Computed values

Formula; Space group; Method; Remark; Result
monoclinic ordered BeHg0.5Zn0.5Se2; Cm, monoclinic; DFT (r2SCAN); -; harmonic average of the effective mass of holes over crystal directions 0.352 m_e
CaSc2O4; Fd-3m; mBJ; -; harmonic average of the effective mass of holes over crystal directions 1.769 m_e
orthorhombic ordered Mg0.25Cd0.75Se0.5Te0.5; Amm2, orthorhombic; r2SCAN+D4; -; harmonic average of the effective mass of holes over crystal directions 0.291 m_e
monoclinic C3BrN; P21/m, monoclinic; r2SCAN+rVV10+SOC; doubtful: it relaxed to a cell whose proportions differ from the given one's by over 8%; harmonic average of the effective mass of holes over crystal directions 1.370 m_e
NbCoSi; F-43m; HLE17; -; harmonic average of the effective mass of holes over crystal directions 0.524 m_e
CaSnSSe; Pmm2; TASK; -; harmonic average of the effective mass of holes over crystal directions 0.106 m_e
orthorhombic TiYNO2; I212121, orthorhombic; DFT (r2SCAN); -; harmonic average of the effective mass of holes over crystal directions 0.901 m_e
trigonal Ge3S5Te; P31m, trigonal; mTASK; doubtful; harmonic average of the effective mass of holes over crystal directions 0.588 m_e
CaIn2PbI5Br; P1; DFT (r2SCAN); -; "harmonic average of the effective mass of holes over crystal directions 2.783 m_e; highest Γ-point phonon frequency of the simulation cell 172.5 cm^-1; energy relative to the composition-weighted average of CaIn2PbBr6 and CaIn2PbI6 in their R3 forms 2.461 meV/atom"
Ba2LaO3F; P4/nmm; DFT-PBEsol; -; harmonic average of the effective mass of holes over crystal directions 1.288 m_e
rhombohedral Fe2LiIO6; R3, rhombohedral; DFT (r2SCAN); -; "harmonic average of the effective mass of holes over crystal directions 1.405 m_e; largest local magnetic moment (spin contribution) 3.899 Bohr magnetons"
tetragonal CdLiKS2; I-4m2, tetragonal; DFT-PBEsol; -; "harmonic average of the effective mass of holes over crystal directions 0.668 m_e; GH 10.55 GPa; aggregate Young's modulus Y (VRH) 28.04 GPa; elastic modulus C11 67.28 GPa; elastic modulus C12 9.24 GPa"
tetragonal CaC4Se4; I41/amd, tetragonal; BEEF-vdW; doubtful; harmonic average of the effective mass of holes over crystal directions 1.405 m_e
Ga4PAsSb2; Pmm2; DFT (r2SCAN); -; harmonic average of the effective mass of holes over crystal directions 0.092 m_e
monoclinic AuAg2TeSe3Br; Cm, monoclinic; DFT (r2SCAN); doubtful; harmonic average of the effective mass of holes over crystal directions 0.879 m_e
tetragonal SnHgCs2Se4; I-4, tetragonal; DFT (r2SCAN); -; harmonic average of the effective mass of holes over crystal directions 0.803 m_e
monoclinic PbSnSi2O8; P2/m, monoclinic; DFT (r2SCAN); -; harmonic average of the effective mass of holes over crystal directions 1.489 m_e
tetragonal ScK2H5; P4/mmm, tetragonal; vdW-DF3-opt1; -; "harmonic average of the effective mass of holes over crystal directions 2.597 m_e; GH 9.67 GPa; aggregate Young's modulus Y (VRH) 24.19 GPa; elastic modulus C11 31.23 GPa; elastic modulus C12 2.33 GPa"
BaSrBiI; R3m; DFT (LDA); -; harmonic average of the effective mass of holes over crystal directions 0.368 m_e
orthorhombic AuLiS; Cmcm, orthorhombic; WC; -; harmonic average of the effective mass of holes over crystal directions 0.553 m_e
ScGa2AlN4; P-42m; DFT (r2SCAN); -; harmonic average of the effective mass of holes over crystal directions 1.598 m_e
tetragonal AgK2CsO2; I4/mmm, tetragonal; PBEsol+D3; -; harmonic average of the effective mass of holes over crystal directions 2.218 m_e
tetragonal ScNa2Cl5; P4/mmm, tetragonal; SCAN+rVV10; doubtful; harmonic average of the effective mass of holes over crystal directions 1.330 m_e
rhombohedral GaAlSrB2O7; R3, rhombohedral; DFT (r2SCAN); doubtful; harmonic average of the effective mass of holes over crystal directions 6.376 m_e
tetragonal In2ScYN4; I4/mmm, tetragonal; rSCAN; -; harmonic average of the effective mass of holes over crystal directions 0.591 m_e
NaAgSe; P63/mmc; DFT (r2SCAN); doubtful: the gap is so narrow that the bands may be inverted; harmonic average of the effective mass of holes over crystal directions 0.082 m_e
BaCaLaNbO6; Cm; DFT (r2SCAN); doubtful; harmonic average of the effective mass of holes over crystal directions 1.556 m_e
BeMg2ZnSeTe3; Amm2; DFT (r2SCAN); -; harmonic average of the effective mass of holes over crystal directions 0.391 m_e
tetragonal Ti2Ba3O7; I4/mmm, tetragonal; MGGAC; doubtful; harmonic average of the effective mass of holes over crystal directions 5.236 m_e
rhombohedral ordered PbS0.25Se0.25Te0.5; R-3m, rhombohedral; DFT (LDA); doubtful: the gap is so narrow that the bands may be inverted; harmonic average of the effective mass of holes over crystal directions 0.075 m_e
monoclinic Ag2SiS3; Cc, monoclinic; AM05; doubtful; harmonic average of the effective mass of holes over crystal directions 1.540 m_e
rhombohedral Cd6MgSe6Te; R3m, rhombohedral; DFT-PBEsol; -; "harmonic average of the effective mass of holes over crystal directions 0.317 m_e; GH 14.86 GPa; aggregate Young's modulus Y (VRH) 40.51 GPa; elastic modulus C11 73.85 GPa; elastic modulus C12 39.05 GPa"